Calculated properties

- TiNb4CN4 (C2/m): LDA ΔE_f -1.6 eV per atom
- AlBN2 (P3m1), (0001) in-plane biaxial strain of -1%: PET-MAD-S 1.6 (machine-learned potential) V/N 8 Å³ per atom